Crystal; Symmetry; Functional; Result
thallium tungsten bromide Tl₂WBr₆; I4/m; r2SCAN+U+rVV10; "hole eff. mass (ab plane) 2.4 m0; hole mass parallel to the c-axis 1.4 m0"
thallium chromium oxide TlCr₃O₈; C2/m; r2SCAN+U; "m_h at 4° to [001] 3.2 m0; m_h* along b 11 m0; m_h* (4° from a*) 38 m0"
lithium strontium palladium fluoride LiSrPdF₆; C2; r2SCAN; "m_h* along b 17 m0; effective hole mass m_h parallel to [10−1] 20 m0"
copper aluminum chromium sulfide CuAl₂Cr₃S₈; R3m; r2SCAN; "hole eff. mass (ab plane) 1.6 m0; hole mass parallel to the c-axis 2.9 m0"